DFT results

r2SCAN predicts that tetragonal LuBa₂O₄ [I4/mmm] has a plasma frequency of 1.73 eV, a root-mean-square Fermi velocity of 1.75 ×10⁵ m/s, an electrical resistivity times electron MFP of 33.6 ×10⁻¹⁶ Ω m², a ħω_p,min of 1.16 eV, a Drude plasma energy (maximum over directions) of 1.96 eV and a ρ × λ (best axis) of 30.1 ×10⁻¹⁶ Ω m².